First-principles data

clean (110) surface of tantalum, Si atom (in C3H9Si; bonded to 3 C, and to 3 Ta of the surface) of the adsorbed product of the step SiHMe3 → SiMe3* + H*, coverage 0.81 per nm² by RPBE ΔSCF on r²SCAN+rVV10 geometries (remark: not checked against measurements; the product may have lower forms) -> core-level Si 2p3/2 binding-energy shift (relative to Si bonded to H and 3 C in gaseous SiHMe3, after adding the adsorbate-free surface's work function) -1.42 eV
bare β-Si3N4(0001), Si atom (in C2H8NSi; bonded to 2 H and N, and to N of the surface) of reacted SiH3(NMe2) (split into C2H8NSi (on N and Si) and H (on Si)), coverage 0.67 per nm² by r²SCAN ΔSCF on r²SCAN+rVV10 geometries (remark: not checked against measurements; the surface is metastable, as it has a lower form; other products may be lower) -> core-level Si 2p3/2 binding-energy shift (relative to Si bonded to 3 H and N in gaseous SiH3(NMe2)) 0.73 eV, initial-state part of the Si 2p3/2 shift (relative to Si bonded to 3 H and N in gaseous SiH3(NMe2)) 2.15 eV, final-state (screening) part of the Si 2p3/2 shift (relative to Si bonded to 3 H and N in gaseous SiH3(NMe2)) -1.42 eV